Computed values

We ran DFT-r2SCAN on FePd8 [Immm] and found that its mean surface energy of the equilibrium shape is 1.55 J/m², its flatness of the equilibrium shape is 1.01, its elongation of the equilibrium shape is 1.11, its sphericity of the equilibrium shape is 0.92 and its formation energy of a 5 nm particle is 0.099 eV per atom.